Task: estimate the r²SCAN result for an In atom (bonded to 5 O; 3.93 Å from the defect) at an O vacancy holding one H (charge -1; as H on metal; the missing O was bonded to 3 In and 1 Ga; nearest metals Ga at 1.7 Å, In at 1.9 Å, In at 2.4 Å, In at 2.5 Å and In at 3.6 Å) in amorphous oxide of In and Ga in the atomic ratio 3:1 (remark: such values missed their lab check, which had only other elements; a learned potential made the glass; it may ionize in a larger cell; metals trap two of the electrons, and in HSE06 such forms are almost never as stable as charge +1).
Answer: quadrupole coupling constant C_Q of ¹¹⁵In 335 MHz and EFG tensor asymmetry 0.56

Q: What does HSE give for a Si vacancy near the interface of Si4O5N2 on Si(001) (2.1 Å into the Si from interface 1, at a site bonded to 4 Si) (remark: one site in one model; one charge is only metastable; this method missed its lab check)?
A: The trap energy E$_{T}$ − E$_{V}$ for the -1/-2 transition, with respect to the a-Si$_{4}$O$_{5}$N$_{2}$ valence band is 3.95 eV and the (-1/-2) charge transition level below the CBM of amorphous Si$_{4}$O$_{5}$N$_{2}$ is 2.06 eV.